Calculated properties

With GGA-PBEsol, we obtain for CoNiGeSi (space group Pmc21) (-4.5% uniaxial strain along [100]) a maximum distance from Co to its first-shell neighbors of 2.379 Å and a mean ε_trans of 1.874 %. With GGA-PBEsol, we obtain for Fe2CoNi3B6 (space group Amm2, #38) a maximum distance from Co to its first-shell neighbors of 2.127 Å. With GGA-PBE, we obtain for Fe8Co5Ni3 (space group P2/m) (+0.8% biaxial strain in the (001) plane) a maximum distance from Co to its first-shell neighbors of 3.094 Å and a lattice strain perpendicular to the (001) planes of -0.849 %. With GGA-PBEsol, we obtain for PdPtCo2O4 (space group C2/m) (-1.5% biaxial strain in the (100) plane) a maximum distance from Co to its first-shell neighbors of 1.879 Å and a lattice strain perpendicular to the (100) planes of 0.839 %.